Computed values

AM05 gives tetragonal KNa2PO4 (I-42m, no. 121) a calculated smallest direct gap of 4.763 eV.
r2SCAN+D4 gives tetragonal intermetallic SrMgZn5 (I-4m2, no. 119) a volume of 18.2 Å³/atom.